First-principles data

Crystal  Space group  System  Functional  Remark  ²⁹Si HFC A_xx (principal value of smallest magnitude) [MHz]  Intermediate-magnitude principal value of the ²⁹Si hyperfine tensor [MHz]  ²⁹Si A-tensor eigenvalue of greatest magnitude [MHz]
4H-silicon carbide  -  nearest-neighbor O_{C}–O_{C} pair, 4H polytype, charge -1, spin 1/2, on the hexagonal site of C and the hexagonal site of C, about C1 symmetry, nucleus: Si with 3 C at 1.94 to 1.98 Å and 1 Si at 2.35 Å, 2.9 Å from the atom with the most spin  HSE06  the isotropic part lacks core polarization  0.69  1.94  -22.3
diamond cubic Si  Fd-3m  Zn on Si's site, charge -1, spin 1/2, about Cs symmetry, nucleus: Si with 4 Si at 2.36 Å, 7.73 Å from the atom with the most spin, mean of 2 alike  HSE06  the isotropic part lacks core polarization  -3.58  -3.84  -8.87
beta-silicon nitride  -  nearest-neighbor C_{Si}–O_{i} pair, charge -1, spin 1/2, about C1 symmetry, nucleus: Si with 4 N at 1.71 to 1.75 Å, 1.71 Å from the atom with the most spin  HSE06  this charge is never the stable one; the isotropic part lacks core polarization  31.4  33.3  34.3
quartz (silica)  P3221  Nb_{Si}, charge -1, spin 1, about C2 symmetry, nucleus: Si with 4 O at 1.58 to 1.63 Å, 3.2 Å from the atom with the most spin, mean of 2 alike  HSE06  the isotropic part lacks core polarization  -8.02  -8.51  -10.5
Si2N2O  Cmc21  B on Si's site next to interstitial H, charge +1, spin 1/2, about C1 symmetry, nucleus: Si with 1 O at 1.61 Å and 3 N at 1.69 to 1.80 Å, 1.8 Å from the atom with the most spin  HSE06  the isotropic part lacks core polarization  23.5  23.9  24.3